| Formula | Symmetry | System | Method | Remark | Result |
|---|---|---|---|---|---|
| ScCo₄Zn | F4̄3m | +4.5% strain along [111], no Poisson relaxation | DFT (r2SCAN) | - | wavenumber of the lowest-lying optical phonon at the Brillouin zone centre (negative if imaginary) 108.5 1/cm |
| LaRhSi₃ | I4mm | - | PET-OMAD-S (machine-learned potential) | - | wavenumber of the lowest-lying optical phonon at the Brillouin zone centre (negative if imaginary) 118.3 1/cm |
| Mg3Mn3Se4Te2 | P3m1 | - | DFT (r2SCAN) | not the ground state | wavenumber of the lowest-lying optical phonon at the Brillouin zone centre (negative if imaginary) 23.79 1/cm |
| MgNi₂In | P6₃/mmc | - | DFT (PBEsol) | - | wavenumber of the lowest-lying optical phonon at the Brillouin zone centre (negative if imaginary) 88.44 1/cm; phonon-limited basal-plane resistivity at 300 K 11.52 micro-ohm cm; ρph(300 K) along c 10.03 micro-ohm cm; dimensionless electron–phonon coupling λel-ph 0.334; 300 K electron mean free path 9.403 nm |
| α-WCl₆ | - | external pressure of 4 GPa | rev-vdW-DF2 | - | wavenumber of the lowest-lying optical phonon at the Brillouin zone centre (negative if imaginary) 107.3 1/cm |
| RbLiO | P4/nmm | - | DFT (PBEsol) | - | wavenumber of the lowest-lying optical phonon at the Brillouin zone centre (negative if imaginary) 60.43 1/cm; isotropic average of the lattice thermal conductivity tensor at 300 K 4.041 W/(m K); lattice thermal conductivity perpendicular to the c axis at 300 K 5.937 W/(m K); isotopically pure lattice thermal conductivity κ_pure at 300 K, averaged over x, y and z 4.073 W/(m K) |
| Ce₂N₂Se | P3̄m1 | under biaxial strain of -3% in the (0001) plane | PET-OMat-S (machine-learned potential) | - | wavenumber of the lowest-lying optical phonon at the Brillouin zone centre (negative if imaginary) 114.2 1/cm |
| HgGa₄As₄S | R3m | - | DFT (PBEsol) | - | wavenumber of the lowest-lying optical phonon at the Brillouin zone centre (negative if imaginary) 27.05 1/cm; isotropic average of the lattice thermal conductivity tensor at 300 K 5.909 W/(m K); lattice thermal conductivity perpendicular to the c axis at 300 K 7.859 W/(m K); isotopically pure lattice thermal conductivity κ_pure at 300 K, averaged over x, y and z 5.977 W/(m K) |